formula; symmetry; system; method; remark; result
BN; F-43m; vacancy of B, charge 0, spin 3/2, about Td symmetry; DD-PBE0 on HSE06 geometries; -; "sum of B atomic spin populations -0.04 electrons; sum of N atomic spin populations 3.04 electrons"
β-silicon nitride; -; H_i–B_Si complex, -1 charge state, S = 1/2, symmetry close to C1; DD-PBE0 on HSE06 geometries; this charge is never the stable one; "sum of B atomic spin populations 0.00 electrons; sum of H atomic spin populations 0.80 electrons; sum of N atomic spin populations 0.20 electrons; sum of Si atomic spin populations 0.00 electrons"
α-quartz silicon dioxide; P3221; V_O–B_Si complex, 0 charge state, S = 1/2, symmetry close to C1; r²SCAN on HSE06 geometries; -; "sum of B atomic spin populations 0.02 electrons; sum of O atomic spin populations 0.26 electrons; sum of Si atomic spin populations 0.72 electrons"
m-hafnia; -; B_Hf defect, charge state +1, total spin 1, approximate point group C1; PBEsol on HSE06 geometries; a lower, rearranged state exists; "sum of B atomic spin populations 0.00 electrons; sum of Hf atomic spin populations -0.05 electrons; sum of O atomic spin populations 2.05 electrons"
diamond cubic Si; Fd-3m; B on Si's site next to interstitial Fe, charge 0, spin 3/2, about C3v symmetry; HSE06; -; "sum of B atomic spin populations 0.01 electrons; sum of Fe atomic spin populations 2.72 electrons; sum of Si atomic spin populations 0.26 electrons"
GaN (gallium(III) nitride); -; V_Ga–B_Ga complex, charge state -1, total spin 1, approximate point group C1; PBEsol on HSE06 geometries; -; "sum of B atomic spin populations -0.01 electrons; sum of Ga atomic spin populations 0.02 electrons; sum of N atomic spin populations 1.99 electrons"
4H-silicon carbide; P63mc; V_C–B_C complex, 4H, q = 0, S = 1/2, C(k)–C(k) sites, approx. C1 symmetry; DD-PBE0 on HSE06 geometries; -; "sum of B atomic spin populations 0.00 electrons; sum of C atomic spin populations 0.30 electrons; sum of Si atomic spin populations 0.69 electrons"
sinoite (disilicon dinitride oxide); -; V_O–B_Si complex, 0 charge state, S = 1/2, symmetry close to C1; DD-PBE0 on HSE06 geometries; -; "sum of B atomic spin populations 0.02 electrons; sum of N atomic spin populations 0.27 electrons; sum of O atomic spin populations 0.03 electrons; sum of Si atomic spin populations 0.69 electrons"